First-principles data

[ωB97M-V//ωB97X-D3(BJ)] gas-phase dissociative electron attachment e⁻ + MoO2(OMe)2 → MoO2(OMe)⁻ + OCH3 (remark: not checked against measurements): 0 K thermochemical threshold energy = 2.11 eV
[LAK on r2SCAN geometries] InGaZnO4 quenched into the amorphous state at 270 K ps⁻¹, In atom (neighbours O at 2.06, 2.09, 2.11, 2.20 and 2.35 Å; nearest metal Ga at 2.92 Å; 2.33 Å from the defect) at an O vacancy (charge +1; the missing O was bonded to 2 In and 1 Ga; nearest metals Ga at 1.3 Å, In at 2.3 Å, In at 3.0 Å, Zn at 3.1 Å and Zn at 3.6 Å) (remark: not checked against measurements; a learned potential made the glass; it may ionize in a larger cell; the isotropic part lacks core polarization; this form is never the stable one in HSE06): A_iso(¹¹⁵In) = 298 MHz, principal value of A(¹¹⁵In) with the smallest magnitude = 285 MHz, intermediate-magnitude principal value of the ¹¹⁵In hyperfine tensor = 286 MHz, largest-magnitude principal value of the ¹¹⁵In hyperfine tensor = 324 MHz